Simulation summary

crystal & space group & functional & optical dielectric constant (real part, 633 nm) & dielectric loss factor ε″ at 633 nm wavelength \\
\hline
HfVFe₄ & F-43m & r2SCAN & -3.6 & 31 \\